crystal; space group; functional; result
Sr2Mg2Pd; C2/c; r2SCAN; "width of hyperbolic range 0.00 eV; mean interband ε2 from 800 to 2500 nm 38"
KAuO2; Pmmm; HSE06; "theoretical least direct gap 3.40 eV; theoretical band gap with spin-orbit coupling 2.94 eV; theoretical least direct gap with spin-orbit coupling 3.46 eV"